1. YScV2O8 (I-4, tetragonal): PET-OMAD-S (machine-learned potential) bulk modulus B0 158 GPa
2. V5MoNi2 (P-4m2, tetragonal): DFT-PBEsol bulk modulus B0 226 GPa
3. LuAlB2O6 (R-3, rhombohedral): DFT-PBEsol bulk modulus B0 184 GPa
4. YNi4Al (Cmmm, orthorhombic): DFT-PBEsol bulk modulus B0 154 GPa
5. InAl3Sb2As2 (P3m1, trigonal): PET-MAD-S 1.6 (machine-learned potential) bulk modulus B0 57 GPa
6. V4Pt (C2/m): DFT-PBEsol bulk modulus B0 228 GPa
7. CuAu2Zn (P4/mmm): DFT-PBEsol bulk modulus B0 158 GPa
8. WV3C4 (Pmm2, orthorhombic): DFT-PBEsol bulk modulus B0 321 GPa